[RPBE//rev-vdW-DF2] the reaction CH2C* → CHC* + H* on Ir(111) precovered with 3.9 N per nm², 1.03 nm² cell: energy barrier for the surface reaction from the adsorbed initial state = 1.78 eV, transition-state energy relative to the separately adsorbed products = 0.80 eV, transition-state energy relative to that on the clean surface, both referenced to the gas phase = 0.66 eV
[r2SCAN + spin-orbit coupling + Boltzmann transport] Ag2Ca in Imma, No. 74 (remark: the same calculation in r2SCAN missed its lab check): phonon-limited electron mean free path at 295 K along the a axis, calculated as ρλ divided by the phonon-limited resistivity = 21.2 nm, phonon-limited electron mean free path at 295 K along the b axis, calculated as ρλ divided by the phonon-limited resistivity = 18.3 nm, EMFP at 295 K, ∥ c (ρλ product / phonon-limited resistivity) = 19.8 nm, current-weighted electron mean free path along the a axis at 295 K = 22.0 nm, current-weighted electron mean free path along the b axis at 295 K = 20.0 nm, current-weighted electron MFP along c at 295 K = 20.3 nm
[rev-vdW-DF2//r2SCAN+rVV10] α-PdCl2(110), reaction Pd(hfac)* + Cl* + Hhfac(g) → Pd(hfac)2* + HCl(g) at a top Pd atom (originally bonded to 4 Cl), 1.55 nm² cell (remark: not checked against measurements; a state may be metastable): energy of reaction for ligand uptake = 0.73 eV
[r2SCAN-D4//ωB97X-D3(BJ)] gaseous SbH2(OtBu), name: (tert-butoxo)dihydridoantimony (remark: not checked against measurements): VIE = 9.01 eV, AEA = 0.26 eV, anion vertical electron detachment energy (VEDE) = 1.63 eV
[PBEsol on r2SCAN geometries] N3Nb4 in I4/mmm, No. 139, vacancy-mediated migration of yttrium, substitutional on the Nb site, paired with a Nb vacancy, chemical potentials limited by the elemental phases or spontaneous vacancy formation, competing compounds neglected (remark: the same calculation in r2SCAN missed its lab check; diffusion in real samples may be far faster): activation energy for diffusion including vacancy formation in the niobium-rich limit = 6.06 eV, activation energy for diffusion including vacancy formation in the nitrogen-rich limit = 4.02 eV
[r2SCAN ΔSCF] amorphous multicomponent oxide with In, Ga and Zn cations in a mole ratio of 1:2:1, O atom (neighbours Zn at 1.93 Å (which has 4 O), Ga at 1.96 Å (4 O), In at 2.14 Å (5 O), In at 2.58 Å (6 O); 2.04 Å from the defect) at an O vacancy with one H 3.9 Å away (charge -1; as H on metal; the missing O was bonded to 1 In, 2 Ga and 1 Zn; the metals nearest to the vacant site are Ga at 1.8 Å, In at 2.0 Å, In at 2.2 Å, Zn at 2.5 Å and In at 3.2 Å) (remark: not checked against measurements; a learned potential made the glass; the structure isn't a minimum in HSE06; metals trap two of the electrons, and in HSE06 such forms are almost never as stable as charge +1; without the cell's charged background, about 0.2 eV higher per unit of positive charge): O 1s core-level binding energy shift relative to the O average in the defect-free film = -0.95 eV
[r2SCAN on r2SCAN+rVV10 geometries] clean NiSi(010) surface (indexed in Pnma with b as the shortest axis), W atom (bonded to 5 Cl, and to 2 Si and 2 Ni of the surface) of intact adsorbed WCl5, θ = 0.89 nm⁻² (remark: the thin slab distorts; the surface is metastable, as it has a lower form; at best metastable, as a reacted form is lower): ground-state q_Bader(W) = 1.43 e, final-state partial charge on W from Bader analysis, including the charge of the core hole = 0.96 e, site-resolved W spin moment in the electronic ground state = 1.38 Bohr magnetons, W local magnetic moment (spin part, with core hole) = 0.69 Bohr magnetons, screening electrons gained by the adsorbate with the core hole (Bader count, which overstates charge transfer) = 1.26
[optB88-vdW//rev-vdW-DF2] the reaction EtCpH* → (EtCp)* + H* on Rh(100), EtCpH: 1-ethylcyclopentadiene (remark: the same calculation in rev-vdW-DF2 missed its lab check): energy barrier for the surface reaction from the adsorbed initial state = 0.21 eV, E_a,app (from the gas-phase reactant) = -2.38 eV
[DD-PBE0 on HSE06 geometries] α-quartz SiO2 in P3221, Hf on Si's site next to Zr on Si's site, charge -1, spin 1/2, about C1 symmetry, nucleus: O with 1 Hf at 1.92 Å and 1 Zr at 1.98 Å, 1.98 Å from the atom with the most spin (remark: a lower, rearranged state exists; the sign means little, as η is near 1): ¹⁷O quadrupole coupling constant = 1.25 MHz
[hybrid DFT (HSE06)] an adatom of Pt on free-standing monolayer GaS (remark: not checked against measurements): binding energy of the free neutral atom to the sheet (positive if bound) = 2.98 eV
[BEEF-vdW + harmonic transition-state theory on rescaled rev-vdW-DF2 geometries and vibrations] O in-diffusion at the Si/Ti-terminated C54-TiSi2(131) surface, axes a < b < c, the most weakly bound atom of an adsorbed layer of 5.4 O atoms/nm² (4 per cell), with the others left on the surface, from its most stable site up to 2.15 Å deep to that 2.15 to 4.3 Å deep (remark: not checked against measurements; metastable, as a structure with another adatom moved lies lower): log₁₀(k/s⁻¹) at 200 °C = 2.2, log₁₀(k/s⁻¹) at 300 °C = 4.1, log₁₀(k/s⁻¹) at 400 °C = 5.4
[HSE06 at r2SCAN's lattice] 4H-CSi, (Sc(Si)–F(i)) defect complex, 4H polytype, 0 charge state, C1 symmetry: d(F–C) at the defect = 1.410 Å
[rev-vdW-DF2] CH3-precovered (8.6 nm⁻²), Al-terminated Al3Ti(110) with adsorbed Al(CH3)2, 1.4 nm² surface supercell (remark: the layer rearranges into a lower form than its reference; an adsorbed state may be short-lived; the layer is metastable): work function change upon adsorption, ΔΦ = 0.16 eV, wavenumber of the stiffest harmonic adsorbate mode = 3072 cm⁻¹
[DFT-PBEsol] H monomer on Mo(100) (remark: not checked against measurements): adsorption energy relative to the free atom (negative = bound) = -3.175 eV
[HSE06 on r2SCAN+rVV10 geometries] Mg-Ge codoped zincblende GaN with 16.7% and 16.7% of the cations replaced, respectively, zero external stress, random alloy modelled by one Ga32Mg8Ge8N48 SQS (remark: not checked against measurements): VBM relative to wurtzite, aligned at the anions = -0.36 eV, lowest unoccupied level relative to that of the wurtzite phase, aligned at the anions = -0.04 eV
[ωB97X-D3(BJ)] transition state of the gas-phase reaction Mo(MeCp)(CO)(NO) + Si(OH)3(Si(OH)3) → Mo(Si(OH)3)2(MeCp)(CO)(NO), singlet path; second reactant: a molecular model of an oxygen vacancy, which is an Si-Si bond; surface modeled: silica (remark: another of the model's groups binds in the highest saddle, which may lie too low): imaginary-mode wavenumber (magnitude) = 149 cm⁻¹, bond length d_Mo–O of the additional bond between the two reacting species = 2.55 Å, Mo-O Mayer bond order (extra bond between the reactants) = 0.22, Hirshfeld charge of the first reactant fragment = 0.03 e
[optB86b-vdW on r2SCAN geometries] Nb in Im-3m, No. 229, Cr(Nb) (remark: not checked against measurements): heat of solution of Cr from bulk chromium = 0.58 eV
[r2SCAN+rVV10] free-standing (010) slab of polar orthorhombic (Pca21) Hf0.5Zr0.5O2 with 6 cation layers, polarization along c, alternating Hf and Zr planes, 1 O replaced by NH per 27 Å² cell on each surface (remark: not checked against measurements; the bare film is only metastable): substitution energy relative to the clean slab, per O replaced by NH, with NH3 as reactant and H2O as by-product (negative if exothermic) = 1.190 eV
[r2SCAN+rVV10] dangling bond on a Ga atom back-bonded to two As and one O, near the interface between Al2O3 and In0.5Ga0.5As(001) terminated by cations, 0.5 Å into the In0.5Ga0.5As from interface 2, the lower cation-terminated (001) face of In0.5Ga0.5As against Al2O3, total charge 0, reaction: Ga-F + H2O → Ga-OH + HF (remark: one path at one site in one model; an end point may not be fully relaxed; the path dips below its start; the path dips below its end; not checked against measurements): total-energy change from initial to final state = -0.14 eV
[RPBE on rescaled r2SCAN geometries] one additional F atom incorporated in an amorphous Ti42C17N41 matrix, averaged over cells, excluding ZPE (remark: not checked against measurements; a cell of the glass isn't fully settled; the settled glass's own saddles weren't calculated, which makes the barrier unsure; for H in metallic glasses such barriers are mostly above the measured ones; a learned potential made the glass): energy barrier to permeation per permeating atom measured from gas-phase F2 = -1.35 eV
[DFT (r2SCAN)] diffusion of the Cu vacancy in bulk θ-CuAl2 (remark: this method missed its lab check): migration energy = 0.84 eV
[r2SCAN+rVV10 on rev-vdW-DF2 geometries] clean Al(111) single-crystal surface, ordered monolayer of the carboxylic acid C12H22O2 (R-COOH → RCOO* + ½ H2, R = undec-10-enyl), packing density 4.84 molecules/nm², 1 per supercell (remark: this kind of calculation missed its lab check; such changes were mostly too negative; a thicker slab binds a little more weakly): work function difference (coated minus uncoated) = -1.53 eV
[r2SCAN+rVV10] FSG dielectric (SiOF) with [F] = 7 at.% (Si36F8O68), reaction Si-O + H2S → Si-SH + H-O of one molecule with one Si-O bond, post-reaction structure for a 1.62 Å scissile bond chosen as representative, where the attacked silicon had 4 O ligands and the leaving oxygen bound 2 Si at 142° to the bond (remark: the glass is a bond-switching model): distance of the departing oxygen atom from the attacked silicon atom = 3.29 Å, r(Si_attacked–S_molecule) = 2.11 Å, r(S_mol···H_transferred) = 2.21 Å, distance between the leaving O and the transferred H = 0.97 Å
[hybrid DFT (HSE06)] GaN, (Mn(Ga)–S(N)) defect complex, most stable geometry for each charge state (remark: not checked against measurements): defect relaxation volume for q = 0 = 15.5 Å³, dE_f/dε for biaxial strain in the (001) plane, tension positive, q = 0 = -281 meV/%, minimum ∂E_form/∂ε over orientations, uniaxial tension along [100] with lateral relaxation, charge state 0 = -110 meV/%, strain derivative of the defect formation energy for uniaxial stress along [100] (tensile strain positive), charge state 0, maximum over defect orientations = -88 meV/%
[HSE06 on r2SCAN geometries] amorphous In-Ga-Zn oxide (In:Ga:Zn = 2:1:3), Zn atom (bonded to 4 O; to 5 O without the defect; 2.18 Å from the defect) at an O vacancy with two H 3.6 and 3.9 Å away (charge +2; as one H on metal and a hydroxyl; the missing O was bonded to 1 In and 3 Zn; the metals nearest to the vacant site are Zn at 1.7 Å, Zn at 2.2 Å, Zn at 2.2 Å, In at 2.5 Å and Zn at 3.0 Å) (remark: such values missed their lab check; a learned potential made the glass): nuclear quadrupole coupling constant C_Q of ⁶⁷Zn = -18.9 MHz
[DFT (r2SCAN)] (100) surface of TiN, initially bare, where 2.8 N per nm² are each replaced by 3 Cl, recoil ejection of TiCl2 from the surface, kick along the outward normal to the entire TiCl2 group with the ligands it shares with neighbours, 3 Ti–N and 5 Cl–Ti surface bonds, Ti 2.69 Å beneath the top atom, cell area 0.71 nm², 0 K: avg. Bader charge (bonded Ti neighbors, pre-kick) = 1.72 e
[hybrid DFT (HSE06)] interstitial O near the interface of amorphous SiO2 on amorphous InGaZnO4 (model 2), 5.2 Å into the amorphous InGaZnO4 from interface 2, bonded to 1 O at charge +2, bonded to 1 Si + 2 Zn at charge -2 (remark: one site in one model; its depth differs with its charge): total spin magnetization in charge state +2 = 2 Bohr magnetons, minimum bond length at the O atom (O–O bond), charge state +2 = 1.193 Å, IAO partial charge on O (charge state +2) = 0.12 e, maximum Hirshfeld spin moment on a single atom (O), charge state +2 = 1.01 Bohr magnetons
[rev-vdW-DF2] amorphous InGaZnO4 with 6.9 OH per nm², band of the O-H stretch of OH bonded to Ga (one mode per cell) at the reacting site before the step O-H* + AlMe3 → O-AlMe2* + CH4, 1.2 nm² cell (remark: one small patch, and a learned potential made the glass): bond length averaged over the stretching bonds = 0.973 Å
[BEEF-vdW on rev-vdW-DF2 geometries] bare Au(111), ordered monolayer of C6H6O (R-OH → RO* + ½ H2, R = phenyl), 4.58 molecules per nm², 2 per cell (remark: not checked against measurements; without the herringbone reconstruction): grafting energy per molecule from the vapour onto the ungrafted surface (favourable when negative) = 0.78 eV, WF of the uncoated surface = 5.38 eV
[r2SCAN ΔSCF on r2SCAN+rVV10 geometries] Cl-terminated Si0.5Ge0.5(100)-(2×1) (one Cl per dimer atom), surface Ge atom (bonded to Cl and 2 Si, and to O of the adsorbate; 2.1 Å below the adsorbate-free surface's top heavy atom) beside reacted RuO4 (split into O2Ru (on Ge and Si), O (on Ge and Si) and O (on Si)), θ = 0.82 nm⁻² (remark: its lab check passed, but had no case like this; one random arrangement of the alloy; a 3p hole stands in for the 3d one; other products may be lower): Ge 3d5/2 core ionization energy (relative to the vacuum level of the surface with no adsorbate, calibrated using one experimental peak) = 36.18 eV, E_B(Ge 3d5/2) − E_B(substrate Ge 3d5/2) = 1.20 eV, initial-state term of ΔE_B(Ge 3d5/2) relative to the substrate line = 0.68 eV, relaxation contribution to the Ge 3d5/2 chemical shift with respect to the substrate peak = 0.52 eV
[r2SCAN+rVV10] otherwise H-covered Si(001)-2×1, reaction GaCl3(g) → GaCl2* + Cl* (dissociative adsorption) at the two atoms of one dimer (bare Si and bare Si), 2.36 nm² cell (remark: not checked against measurements): reactant adsorption energy (negative if bound) = -1.69 eV
[DFT-PBEsol] perovskite CaTiO3 with 6 Nd for Ca and 6 Al for Ti in 8 formula units, one quasi-random cell, stress-free, space group Pm, pseudocubic axes a ≤ b ≤ c (remark: not checked against measurements): lattice parameter along the a axis = 3.765 Å, unit-cell dimension b = 3.769 Å, c = 3.777 Å, cell volume per formula unit = 53.59 Å³, mean angle subtended at a shared anion by adjacent octahedral cations = 160.3 °